| Crystal | Space group | Case | Method | Remark | Result |
|---|---|---|---|---|---|
| tetragonal Y2SiSe | P4/mmm | - | TM | - | density of electronic states g(E) within roughly 0.4 eV on either side of the Fermi level 0.259 states/eV per atom |
| triclinic InAl3P2As2 | P1 | point defect Sb(P) (next to 3 Al and 1 In), 1 in 12 | HSE06 hybrid DFT | doubtful: it includes the strain energy of another functional's geometry | substitution energy 0.9 eV |
| trigonal BaMg2PNO8 | P3 | - | DFT (PBEsol) | - | calculated band gap 4.5 eV |
| monoclinic Ag2ZnSiO4 | Pc | - | B1WC | - | calculated widest DOS gap near the Fermi level E_F 1.986 eV; calculated E_gap (HOMO-LUMO) 1.986 eV |
| tetragonal TaPtZn2 | P4mm | (110)-oriented surface, 8.0 Å film | DFT (PBEsol) | - | surface energy per unit area 2.0 J/m² |
| trigonal Ba3HfFe2O9 | P-3m1 | point defect V(Ba) (q = 0) (site 2 of 2), 30-atom cell | DFT (PBEsol) | doubtful: the moment doesn't fit the electron count, so bands are partly filled on this k-mesh | net spin magnetisation per cell 13.84 Bohr magnetons; highest spin magnetic moment among all atomic sites 2.869 Bohr magnetons |
| tetragonal InAl8 | I4/mmm | (100)-oriented surface, 17.6 Å film | DFT-LDA | - | density of electronic states g(E) within roughly 0.2 eV on either side of the Fermi level 0.411 states/eV per atom |
| orthorhombic La2SnO5 | Pbam | - | PBEsol+D3 | - | mean atomic volume 13 A^3/atom |
| trigonal Yb6O6Se2S | P-31m | - | EV93 | - | extinction coefficient k at 193 nm 1.179; long-wavelength refractive index n_∞ averaged over polarisation directions 2.258; linear birefringence (e-ray index minus o-ray index) -0.003 |
| tetragonal Pb8Te | I4/mmm | (001)-oriented surface, 10.0 Å film | HSEsol | - | calculated band gap 0.0 eV |
| orthorhombic HfMoGe | Pnma | - | BEEF-vdW | - | heat of formation -0.5 eV per atom |
| trigonal Pb2SnSe2Te | P3m1 | point defect Sn(Pb) (q = 0) (next to 3 Se and 3 Te), 24-atom cell | HSE06 hybrid DFT | doubtful: the cells may differ in a second way, such as a distortion that only some of them made, so their differences needn't come from the stated change | maximum atomic displacement in the host lattice 0.234 Å |